First-principles data

La₂CoRu [#38] by r2SCAN meta-GGA => ΔHf -0.06 eV atom⁻¹
Sc₂Hf₅O₁₃ [#2] by r2SCAN+rVV10 => ΔHf -3.83 eV atom⁻¹
BaSr₄Te₅ [#12] by HSE06 hybrid DFT => ΔHf -1.97 eV atom⁻¹
Ni2GeO4 [Fd-3m] by r2SCAN+U => ΔHf -1.59 eV atom⁻¹
Cd₇Zn₂S₈Cl₂ [#115] by r2SCAN+rVV10 => ΔHf -0.90 eV atom⁻¹
AgSbO₃ [#63] by SCAN => ΔHf -1.01 eV atom⁻¹
YHf2Au7 [P4/mmm] by r2SCAN meta-GGA => ΔHf -0.60 eV atom⁻¹
PdSb₃₂O₄₇ [#1] by HSEsol => ΔHf -1.28 eV atom⁻¹
HgSbF₇ [#62] by r2SCAN+rVV10 => ΔHf -2.22 eV atom⁻¹
Sr₁₆Ti₁₅PoO₄₈ [#2] by HSE06 hybrid DFT => ΔHf -3.16 eV atom⁻¹
Ta₉S₂ [#139] by r2SCAN+rVV10 => ΔHf -0.39 eV atom⁻¹
Ca₂NiPd₂ [#71] by r2SCAN meta-GGA => ΔHf -0.50 eV atom⁻¹
LiSbTe₂ [#164] by r2SCAN+rVV10 => ΔHf -0.49 eV atom⁻¹
Fe3GaSi2 [P6/mmm] by r2SCAN meta-GGA => ΔHf -0.21 eV atom⁻¹
Ba16Cu7ThHfTe7O48 [Amm2] by r2SCAN+U => ΔHf -2.28 eV atom⁻¹
Ca₉Re₁₀O₄₀ [#82] by r2SCAN meta-GGA => ΔHf -2.31 eV atom⁻¹